Calculated properties

crystal  symmetry  functional  modulus of rigidity (G) [GPa]  elastic modulus [GPa]  lab value
InHgCsSe3  C2/c  DFT (r2SCAN)  10  27  -
Sc4CaB4ON2  P3m1  DFT (r2SCAN)  157  367  -
AlSbO3  R-3  DFT (r2SCAN)  27  65  -
MnAlSi  P4/nmm  DFT (r2SCAN)  158  369  -
BaSiO3  P-1  DFT (r2SCAN)  25  66  -
PdBa3O4  Pmmm  r2SCAN+rVV10  46  120  -
FeMnO2  I-42d  r2SCAN+U  17  48  -
ZrSc6N7  R-3m  DFT (r2SCAN)  170  406  -
ULu2O6  C2/c  DFT (r2SCAN)  71  183  -
Nb4CoNi  P4/mcc  DFT (r2SCAN)  60  165  -
HfMn2O6  P-31m  r2SCAN+U  126  320  -
GaAgS2  Pmc21  DFT (r2SCAN)  21  57  GaAgS2 (I-42d): shear modulus = 19 GPa, Young's modulus = 52 GPa